Computed values

When the band of the antisymmetric C-H stretch of CH2 bonded to C and Si (mixed with the antisymmetric C-H stretch of CH2 bonded to two C; one mode per cell) at the reacting site after the step Si-H* + Si(nPr)(OMe)3 → Si-Si(nPr)(OMe)2* + MeOH on (2×1)-reconstructed Si(100) surface with each dimer atom capped by a single H (1.2 nm² supercell) is calculated with PBEsol (remark: not checked against measurements; the product may have lower forms; rough, from few k-points), the infrared band strength per cell, summed over the two in-plane axes is 13 km/mol.
We ran PBEsol on the band of the rock of CH3 bonded to C (mixed with the skeletal bend at C bonded to three C and N; the 4th highest in wavenumber of 4 such; one mode per cell) at the reacting site after the step O-H* + Mo(NtBu)2(NMe2)2 → O-Mo(NtBu)2(NMe2)* + HNMe2 on α-cristobalite SiO<sub>2</sub>(101) with a single-silanol density of 4.9 nm⁻² (1.6 nm² supercell) (remark: not checked against measurements; the product may have lower forms; less sure, as it couples to atoms that were held) and found that its IR band intensity per simulation cell (electric field along the surface normal) is 0.6 km/mol.
We ran r2SCAN+rVV10 on the band of the N-H stretch of hydrogen-bonded NH2 bonded to Hf and Si (one mode per cell) at the reacting site after the step N-HfCl3* + NH3 → N-HfCl2(NH2)* + HCl (earlier: HfCl4 binds at N-H and loses Cl as HCl) on β-Si<sub>3</sub>N<sub>4</sub>(0001) with 6.0 NH<sub>2</sub>/nm² and 6.0 NH/nm² (1.5 nm² supercell) (remark: not checked against measurements; the product may have lower forms) and found that its IR band intensity per simulation cell (electric field along the surface normal) is 19 km/mol.
We ran r2SCAN+rVV10 on the band of the Ge-H stretch of GeH bonded to three Ge (one mode per cell) at the reacting site before the step SiH4(g) → SiH3* + H* (at two bonded surface atoms (bare Ge and bare Ge)) on otherwise hydrogen-terminated Ge(110) surface (1.4 nm² supercell) (remark: not checked against measurements; this method's intensities are noisy on Si and Ge, and weak ones by twofold or more) and found that its IR band intensity per simulation cell (electric field along the surface normal) is 12 km/mol.
We ran r2SCAN+rVV10 on the band of the scissor of NH2 bonded to Al and Hf (one mode per cell) at the reacting site after the step N-H* + Hf(NEtMe)4 → N-Hf(NEtMe)3* + HNEtMe on AlN(10-10) with 1 ML NH<sub>2</sub> atop surface Al and 1 ML H atop surface N (one per site) (0.9 nm² supercell) (remark: not checked against measurements; noisy force constants; the product may have lower forms) and found that its IR band intensity per simulation cell (electric field along the surface normal) is 0.3 km/mol.
When the band of the bend of SiH bonded to two Ge and Si (2 modes per cell) at the reacting site after the step SiH2Cl2(g) → SiHCl2* + H* (at the two atoms of one dimer (bare Si and bare Si)) on clean Si0.5Ge0.5(001)-2×1 (2.5 nm² supercell) is calculated with r2SCAN+rVV10 (remark: not checked against measurements; this method's intensities are noisy on Si and Ge, and weak ones by twofold or more; the product may have lower forms), the IR band intensity per simulation cell (electric field along the surface normal) is 0.7 km/mol.
We ran PBEsol on the band of the Al-O stretch of OH bonded to Al (mixed with the motion of the slab's own bonds; 5 modes per cell) on hydroxylated α-Al<sub>2</sub>O<sub>3</sub>(1-102) with terminal and bridging OH densities of 4.1 and 4.1 nm⁻² (1.2 nm² supercell) (remark: not checked against measurements; rough, from few k-points) and found that its infrared band strength per cell, summed over the two in-plane axes is 720 km/mol.